Calculated properties

Q: What does rVV10 give for monoclinic Ge2PtS6 (No. 12) (remark: doubtful)?
A: The effective mass of electrons is 0.58 m₀.

Q: What does r²SCAN give for tetragonal Li2TlAsS4 (No. 121)?
A: The effective mass of electrons is 1.03 m₀.